LiZnP in F-43m / DFT (PBE) / computed lowest direct bandgap 1.516 eV
AuSbS₂ in P3m1, pressure: 1 GPa / DFT (PBE) (remark: doubtful: the gap is so narrow that the bands may be crossed or inverted) / computed lowest direct bandgap 0.359 eV
AuPTe₂O₈ in P2 / HSE06@PBE / computed lowest direct bandgap 1.221 eV
Ca₃SiSe in P3m1 / BLYP / computed lowest direct bandgap 0.916 eV